Task: estimate the GGA-PBEsol result for Pd replacing Al (PdAl) in L12 Pt3Al (1 of 8 replaced).
Answer: density of states within about 0.4 eV of the Fermi level 0.743 states/eV per atom

Task: estimate the rVV10 result for HfZr2Se3Te3 (space group No. 8).
Answer: density of states within about 0.2 eV of the Fermi level 0.213 states/eV per atom, shear modulus (Hill average) 18.79 GPa, Young's modulus (Hill average) 46.43 GPa and Poisson's ratio (Hill average) 0.236

Task: estimate the GGA-PBEsol result for a BaRhGe3(100) slab (space group No. 107) (film 6.8 angstroms in thickness).
Answer: surface energy 0.9 J/m²

Q: What does GGA-PBEsol give for a neutral Hf antisite on the Sn site (HfSn) in a sheet of Hf2SnSe6 (36 atoms per supercell)?
A: The ionization potential is 5.7 eV.

Q: What does SCAN give for a neutral Si antisite on the Se site (SiSe) in a sheet of Si2Se (24 atoms per supercell)?
A: The calculated widest gap near the Fermi level is 0.522 eV and the calculated gap between filled and empty levels is 0.522 eV.

Q: What does GGA-PBEsol give for Cd replacing Bi (CdBi) in ScTl2BiS4 (space group No. 10) (1 of 4 replaced)?
A: The calculated widest gap near the Fermi level is 0.423 eV and the calculated gap between filled and empty levels is 0.000 eV.

Task: estimate the r²SCAN result for a SrRuNiO6(11-20) slab (space group No. 149) (film 5.0 angstroms in thickness) (remark: doubtful).
Answer: largest spin moment on one atom 1.956 μB

Q: What does vdW-DF3-opt2 give for a CaBi2O4(001) slab (space group No. 12) (film 18.3 angstroms in thickness)?
A: The electron affinity is 3.9 eV.

Task: estimate the HSE12 result for Ti5CrRh4 (space group No. 123).
Answer: calculated band gap 0.0 eV

Q: What does WC give for Au8Cu (space group No. 139)?
A: The density of states within about 0.4 eV of the Fermi level is 0.280 states/eV per atom.

Q: What does GGA-PBEsol give for Pd2AgSn2 (space group P-3m1) (remark: without LO-TO splitting)?
A: The highest zone-center phonon frequency is 185 cm⁻¹.

Q: What does r²SCAN give for Ti6PtSn (space group No. 200)?
A: The lattice constant a is 5.118 Å.

Q: What does GGA-PBEsol give for the (110) surface of NiVO4 (space group C2/c) (4.5 Å film)?
A: The surface energy is 0.3 J/m².

Q: What does PET-OMat-S (machine-learned potential) give for a Hf6InN(11-20) slab (space group No. 148) (film 8.4 angstroms in thickness)?
A: The surface energy is 1.8 J/m².

Task: estimate the GGA-PBEsol result for a neutral Sb vacancy (VSb) (site 1 of 3) in ordered In0.875Ga0.125As0.625Sb0.375 (space group No. 160) (48 atoms per supercell) (remark: doubtful: it relaxed to a cell whose proportions differ from the given one's by over 8%).
Answer: calculated gap between filled and empty levels 0.000 eV

Task: estimate the LDA result for Zr2TiRe8Al (space group No. 156) (remark: doubtful: it includes the strain energy of another functional's geometry).
Answer: energy of mixing from Ti3Re8Al and Zr3Re8Al in the P3m1 structure -0.522 meV/atom